Q: What does SCAN+rVV10 give for PtCu2Al [Pmm2]?
A: The heat of formation is -0.56 eV/atom.

Q: What does DFT (r2SCAN) give for La2CoRh2Ni [C2/m] (+1.6% uniaxial strain along [010]) (remark: without LO-TO splitting)?
A: The maximum zone-center phonon frequency (no LO-TO splitting) is 234 cm^-1.

Task: estimate the HISS result for Hf6PtAl2 [P-62m, No. 189] (-1% biaxial strain in the (11-20) plane).
Answer: cell volume per atom 20.0 Å³ per atom

Task: estimate the PET-OMAD-S (machine-learned potential) result for BiGaO3 [Pcca] (-0.75% biaxial strain in the (010) plane).
Answer: energy relative to the unstrained structure 0.540 meV atom⁻¹ and mean in-plane normal stress in the tension-positive convention -0.855 GPa

Task: estimate the DFT-PBEsol result for Co2Al2Si [P-3m1, No. 164].
Answer: heat of formation -0.59 eV/atom

Q: What does DD-r2SCANH give for Mg2CuAlSe4 [I-42m, No. 121] (-1.5% biaxial strain in the (100) plane)?
A: The theoretical direct band gap is 3.293 eV.

Task: estimate the hybrid DFT (HSE06) result for LaRu2Si2B [P4/mmm] (on the lattice of LaRu2Al2B).
Answer: near-Fermi-level density of states (DOS, window half-width ≈ 0.2 eV) 0.307 states/eV per atom

Task: estimate the hybrid DFT (HSE06) result for CaCd3ZnTe5 [R3m].
Answer: theoretical E_gap 1.74 eV